RbNiH3 [P63/mmc] by r2SCAN shifted to the HSE06 gap → calculated absorption onset relative to the band gap 0.00 eV, threshold energy for direct absorption of 10 per micrometer 2.99 eV, direct absorption coefficient at 589 nm 0.00 per μm, ideal PCE at 0.5 μm absorber thickness (direct transitions only) 5.5 %
Ag₂SrTe₂ [C2/c] by r2SCAN+rVV10 shifted to the HSE06 gap → calculated absorption onset relative to the band gap 0.39 eV, threshold energy for direct absorption of 10 per micrometer 2.64 eV, direct absorption coefficient at 589 nm 0.74 per μm, ideal PCE at 0.5 μm absorber thickness (direct transitions only) 16.8 %